| Formula | Space group | Case | Functional | Calculated smallest direct gap [eV] | observed |
|---|---|---|---|---|---|
| In2S3 | Cc | under uniaxial strain of -3% in the [010] direction | r²SCAN | 2.141 | unstrained In2S3 (β, I41/amd): smallest direct gap = 2.0 eV (300 K, optical) |